compound, symmetry, case, functional, remark, result
Ti₅Te, "Cmmm, orthorhombic", -, r2SCAN, -, calculated E_gap 0.00 eV
hexagonal boron nitride, -, "Oᵢ diffusion, q=0", r2SCAN, this method missed its lab check, energy barrier for diffusion within the (0 0 1) plane 0.59 eV
MgZnS2, Pmc21, "(100) surface, ending in ZnS over MgS, from the bulk band edges", r2SCAN, -, conduction band minimum below the vacuum level 3.64 eV
AgTaS3, Cmcm, "interstitial H, in the growth that favours it most", r²SCAN with HSE06 band edges, -, defect formation energy of the +1 charge state for EF at the valence band edge 1.02 eV; defect formation energy of the 0 charge state for EF at the valence band edge 1.38 eV; defect formation energy of the -1 charge state for EF at the valence band edge 2.43 eV
(101)-oriented CeCo₂Si₂ surface, "I4/mmm, tetragonal", Si termination above Co, r2SCAN, -, atom-projected moment m of the Co atoms closest to the surface 0.20 Bohr magnetons; atom-projected moment m of the Ce atoms closest to the surface 0.82 Bohr magnetons
TiBi₂, "Fddd, orthorhombic", dilute limit of Cu doping, r2SCAN, it replaces Ti, ΔH_sol at saturation 1.10 eV; ΔV on adding the solute 2.2 Å³ per solute atom
zirconium silicate, "I4₁/amd, tetragonal", P atom occupying a Si lattice site adjacent to a La atom occupying a Zr lattice site (PSi–LaZr), HSE06, -, pair binding energy for (La_Zr-P_Si)[1+] from La_Zr[0] + P_Si[1+] (positive means attraction) 0.26 eV; pair binding energy for (La_Zr-P_Si)[0] from La_Zr[1-] + P_Si[1+] (positive means attraction) 0.49 eV; pair binding energy for (La_Zr-P_Si)[2-] from La_Zr[1-] + P_Si[1-] (positive means attraction) 0.10 eV
HgCd2Te3, Cmc21, "F on Te's site, site 4a at 0 0.17 0.37", HSE06, -, (0/1+) charge transition level above the VBM 1.06 eV; (0/1+) charge transition level below the CBM 0.00 eV
beta-silicon nitride, "P6₃/m, hexagonal", Si-on-N antisite adjacent to a B atom occupying a Si lattice site (SiN–BSi), r2SCAN, B_Si–Si_N can rearrange into a lower defect, pair binding energy for (B_Si-Si_N)[2+] from B_Si[0] + Si_N[2+] (positive means attraction) 3.61 eV; pair binding energy for (B_Si-Si_N)[1+] from B_Si[0] + Si_N[1+] (positive means attraction) 2.53 eV
Ag₂InAlSe₄, "I4̄, tetragonal", -, r²SCAN+rVV10 with HSE06 band edges, -, p-type limit of EF − EV 0.10 eV; n-type Fermi-level limit below the conduction band edge 0.35 eV
(101̄0)-oriented LaCrGe₃ surface, "P6₃/mmc, hexagonal", Ge termination above La, r2SCAN, -, E_surf 0.95 J m-2
molybdenite (molybdenum disulfide), "P6₃/mmc, hexagonal", P atom occupying a S lattice site adjacent to an O atom occupying a S lattice site (PS–OS), r2SCAN, -, pair binding energy for (O_S-P_S)[1-] from O_S[0] + P_S[1-] (positive means attraction) -0.02 eV